Crystal, Space group, Functional, Mean distance between the barium site and the 17 closest atoms [Å]
Zn4AuCdBa2, Pm, r²SCAN, 3.554